* RhH(PF3)3 on the Al/Rh-terminated (110) surface of RhAl: rev-vdW-DF2 (remark: some starts fell apart, so it may be short-lived) nearest surface Al distance from adsorbate Rh 2.56 Å, shortest Rh(adsorbate)–Rh(surface) bond length 2.90 Å, nearest surface Rh distance from adsorbate P 2.48 Å, nearest surface Rh distance from adsorbate H 1.73 Å, longest rhodium-phosphorus bond length in the adsorbate 2.31 Å, longest fluorine-phosphorus bond length in the adsorbate 1.63 Å